DFT results

1. Ge(001)-(2×1) with no spectator adsorbates around the reaction site, reaction SiHCl2* → SiHCl* + Cl* (decomposition of an adsorbed fragment; the group's Cl moves to a surface Ge atom that is bonded to its site, and its Si atom bonds to a surface Ge atom that is bonded to its site) at neighbouring atoms of two dimers in one row (Ge-SiHCl2 and Ge-H), 2.56 nm² cell: rev-vdW-DF2//r2SCAN+rVV10 (remark: not checked against measurements; the reference surface relaxed to a lower form) reaction energy into the product at the optimal site identified 0.43 eV
2. α-SiO$_{2}$ (quartz) (10$\bar{1}$0) with 7.6 vicinal Si–OH per nm², etch step (*O)3SiF + HF(g) + NH3(g) → (*O)2SiF2 + *OH + NH3(g) (HF breaking the Si-O back bond, with NH3 as the proton's relay), 1.31 nm² cell: rev-vdW-DF2//r2SCAN+rVV10 (remark: not checked against measurements; a better way to the gas may need less; the reference surface relaxed to a lower form) energy required to desorb the volatile reaction product 0.37 eV
3. RuSi (Pm-3m), in shear on (123) along [-1-11], other stresses relaxed: DFT-PBEsol (remark: the same calculation in r2SCAN missed its lab check; in r2SCAN an instability sets in before the peak) ideal shear strength (ISS) taken as the first peak in true stress 18.5 GPa
4. beta-Si3N4 (P63/m), C on Si's site next to Ge on Si's site, net spin 0 μB at charge -2 and 1 μB at charge -3, in a metastable form at charge -2: DD-r2SCAN (remark: one charge is never the lowest (negative U); one vibration describes it poorly; the carrier changes its orbital on the way; from an extrapolated curve; such barriers missed their lab check, and real ones can be far lower) classical barrier to electron trapping by the defect in charge state -2, from configuration-coordinate curves 0.67 eV
5. freestanding AlN thin film with (0001) orientation and 6 cation layers derived from the wurtzite structure (P63mc), 2×2 cell, with 4 × (OH⁻ added on the positive face and H⁺ added on the negative face) per 33 Å² cell: PBEsol on r2SCAN+rVV10 geometries (remark: not checked against measurements; unsure, as the film's gap is nearly or fully closed in r2SCAN+rVV10; includes the effect of the field from its faces' net charge; the bare film is only metastable) ΔE per surface charge pair added by H$_{2}$O uptake, vs. the bare slab (negative if favorable) -4.043 eV
6. an O vacancy near the interface of amorphous Al2O3 on monolayer WSe2, 5.8 Å into the amorphous Al2O3 from interface 1, total charge +1, reaction: H in the O vacancy → the vacancy + H on a nearby anion: HISS (remark: one path at one site in one model; not checked against measurements) activation energy of the forward reaction 3.01 eV, backward barrier 0.16 eV, energy of reaction (final minus initial state) 2.85 eV
7. bixbyite Sc$_{2}$O$_{3}$, fluorine–zirconium defect pair (F$_\text{O}$–Zr$_\text{Sc}$), in its lowest form at each charge: DFT-HSE06 (remark: not checked against measurements) V$_{rel}$ (q = -1, E$_{F}$ = VBM) 9.9 Å^3, relaxation volume for q = -1, E$_{F}$ at the CBM 8.6 Å^3
8. elementary step CH$_{3}$CH(CH$_{3}$)OH* → CH$_{3}$C(CH$_{3}$)OH* + H* over Mo(110) in the presence of 1.7 adsorbed PhEt molecules per nm², 1.75 nm² cell, PhEt: ethylbenzene: rev-vdW-DF2 (remark: this method missed its lab check on clean surfaces' barriers; the search may have missed a lower arrangement of the layer; the clean surface's cell may differ in width) ΔE$_{TS}$ relative to the clean surface (gas-phase reference for both) 0.31 eV
9. unsupported 6-cation-layer ZrO$_{2}$ (001) slab cleaved from the antipolar Pbca phase, indexed on a 10.1 × 5.3 × 5.1 Å cell, bare, doped with 1 Sr for Zr and 1 O vacancy per 53 Å² cell, dopants in the outermost cation layer: LDA on r2SCAN+rVV10 geometries (remark: the same calculation in r2SCAN+rVV10 missed its lab check; the doped film is only metastable with the dopants in the middle; includes a rearrangement of a face with the dopants in the middle) energy of segregation from the centre of the film (negative if favourable) -1.791 eV per Sr
10. amorphous InGaO_x (In/Ga = 1/5), O atom (bonded to 3 Ga; 3.48 Å from the defect) (the higher in shift of 2 such) at an O vacancy (charge +2; the missing O was bonded to 3 Ga; nearest metals Ga at 2.2 Å, Ga at 2.6 Å, Ga at 2.9 Å, Ga at 3.1 Å and Ga at 3.1 Å): DFT-r2SCAN (remark: not checked against measurements; a learned potential made the glass; without the cell's charged background, about 0.2 eV higher per unit of positive charge; with the core hole its sign may differ) ΔE$_{B}$(O 1s, initial state) with respect to the pristine-film O average 0.64 eV, O 1s binding energy shift without final-state effects, relative to the same atom in the absence of the defect 0.01 eV
11. the reactant complex of the gas-phase abstraction TaH3Cp2 + NH2 → TaH2Cp2 + NH3, doublet: ωB97M-V//ωB97X-D3(BJ) (remark: not checked against measurements; strong spin-orbit coupling is left out) ΔH(298 K) relative to separated reactants -15.4 kJ mol⁻¹
12. AlAs, vacancy–hydrogen defect pair (V$_\text{Al}$–H$_\text{i}$), in its lowest form at each charge: DFT-HSE06 (remark: the spin is unsure; not checked against measurements) lowest principal value of the force dipole tensor at defect charge q = 0 (positive when it dilates the crystal) -2.2 eV, intermediate eigenvalue of the elastic dipole tensor in charge state 0 (positive for lattice expansion) -2.2 eV, largest principal value of the elastic dipole tensor in charge state 0 (positive for lattice expansion) 2.6 eV
13. amorphous InZnO_x (In/Zn = 5/1), In atom (bonded to 5 O; 3.48 Å from the defect) at an O vacancy (charge 0; the missing O was bonded to 3 In; nearest metals In at 1.7 Å, In at 1.8 Å, In at 2.1 Å, In at 3.5 Å and In at 3.8 Å): LAK on r2SCAN geometries (remark: such values missed their lab check, which had only other elements; a learned potential made the glass; it may ionize in a larger cell) C_Q(¹¹⁵In) -420 MHz
14. amorphous In-Ga-Zn oxide (In:Ga:Zn = 1:3:6), O atom (bonded to 1 In, 1 Ga and 2 Zn at 1.85 to 2.28 Å), defect-free, quenched sample 5: LAK on r2SCAN geometries (remark: such values missed their lab check; a learned potential made the glass; the sign means little, as η is near 1) ¹⁷O quadrupolar coupling constant C_Q -2.82 MHz
15. H-terminated Si$_{0.5}$Ge$_{0.5}$(100)-(2×1) with one H per dimer atom, etch step (*Ge)(*Si)(*SiH)GeF + HF(g) + H2O(g) → (*Si)(*SiH)GeF2 + *GeH + H2O(g) (HF breaking the Ge-Ge back bond, with H2O as the proton's relay), at the Ge that starts bonded to F at 1.77, Si at 2.40, Si at 2.47 and Ge at 2.44 Å, whose 2.44 Å bond breaks, 1.22 nm² cell: HSE06-D3(BJ)//r2SCAN+rVV10 (remark: r2SCAN+rVV10 missed its lab check on barriers; one random arrangement of the alloy) forward barrier from the adsorbed state 1.85 eV, relative TS energy (separated reactants = 0) 0.88 eV, reverse activation barrier with respect to the adsorbed final state 0.90 eV
16. monoclinic ZrO$_{2}$, fluorine–titanium defect pair (F$_\text{O}$–Ti$_\text{Zr}$), charge -1, spin 1, on the O site with 3 Zr at a mean 2.09 Å, about C1 symmetry, nucleus: O with 3 Zr at 2.12 to 2.20 Å and 1 Ti at 2.24 Å, 2.24 Å from the atom with the most spin: r2SCAN on HSE06 geometries electric quadrupole interaction constant eQV_zz/h of O-17 -0.66 MHz, spin density integrated over the atom's Voronoi cell 0.034 electrons
17. an O vacancy with added F near the interface of Al2O3 on In0.5Ga0.5As(110), 0.3 Å into the amorphous Al2O3 from interface 1, the upper (110) face of In0.5Ga0.5As against Al2O3: DFT-HSE06 (remark: one site in one model; includes a wider rearrangement of the stack; not checked against measurements) passivation reaction energy relative to F$_{2}$ molecules, with the Fermi level at In$_{0.5}$Ga$_{0.5}$As midgap (negative if exothermic) -3.47 eV, passivation energy ΔE$_{pass}$ with HF as precursor and 1/2 H$_{2}$ as by-product (negative = exothermic), E$_{F}$ at midgap of In$_{0.5}$Ga$_{0.5}$As -0.57 eV
18. monoclinic HfO2 (P21/c), Al on Hf's site next to Zr on Hf's site, charge 0, spin 1/2, about C1 symmetry, nucleus: Zr with 7 O at 2.05 to 2.42 Å, part of the defect, 4.75 Å from the atom with the most spin: DFT-HSE06 (remark: a lower, rearranged state exists; the isotropic part lacks core polarization) ⁹¹Zr dipolar hyperfine term T (A∥ = a$_{iso}$ + 2T) -0.08 MHz
19. amorphous InGaO_x (In/Ga = 1/2), In atom (bonded to 7 O; to 6 O without the defect; 3.79 Å from the defect) at an O vacancy holding one H (charge -1; as H on metal; the missing O was bonded to 1 In and 2 Ga; nearest metals Ga at 1.6 Å, In at 1.7 Å, Ga at 2.1 Å, Ga at 3.2 Å and Ga at 3.8 Å): LAK on r2SCAN geometries (remark: such values missed their lab check, which had only other elements; a learned potential made the glass; metals trap two of the electrons, and in HSE06 such forms are almost never as stable as charge +1) C_Q(¹¹⁵In) 232 MHz
20. Ag segregated at the Σ3 (112)[1$\bar{1}$0] symmetric tilt grain boundary in fcc Ir, one solute atom per 0.72 nm²: DFT-r2SCAN (remark: not checked against measurements) surface segregation energy from a substitutional site in bulk Ir, solute left at its as-cleaved site (negative if bound) -0.98 eV
21. an O vacancy near the interface of orthorhombic Hf0.5Zr0.5O2(100) on amorphous SiO2, 0.7 Å into the orthorhombic Hf0.5Zr0.5O2 from interface 1: DFT-r2SCAN (remark: one site in one model; the defect moves or rebonds away from this site; the same calculation in HSE06 missed its lab check) E(+2/0) − E$_{v}$, orthorhombic Hf$_{0.5}$Zr$_{0.5}$O$_{2}$ 4.12 eV
22. SiC (F$\bar{4}$3m), in compression along [110], other stresses relaxed: DFT-r2SCAN d(Si–C) of the most stretched bond at compressive strain ε$_{c}$ = 10% 1.870 Å, d(Si–C) of the most stretched bond at compressive strain ε$_{c}$ = 12% 1.865 Å
23. MgO, boron–nitrogen defect pair (B$_\text{Mg}$–N$_\text{O}$), charge -1, spin 1/2, about Cs symmetry, nucleus: O with 5 Mg at 1.97 to 2.08 Å, 2.4 Å from the atom with the most spin, mean of 2 alike: DFT-HSE06 (remark: this charge is never the stable one) smallest-magnitude principal value of the ¹⁷O hyperfine tensor -48.3 MHz, oxygen-17 hyperfine interaction tensor eigenvalue with the middle absolute value -48.3 MHz, largest-magnitude principal value of the ¹⁷O hyperfine tensor -65.8 MHz, core correction A$_{1c}$ to the ¹⁷O Fermi-contact hyperfine coupling 3.79 MHz
24. an extra O atom in amorphous Hf41Si11N48, in one cell, at the most stable site, with nearby atoms Hf 2.04, Hf 2.04, Hf 2.22 Å away, without zero-point energy: DFT-r2SCAN (remark: not checked against measurements; a learned potential made the glass) incorporation energy per atom at the most stable site (triplet O$_{2}$ gas reference) -6.16 eV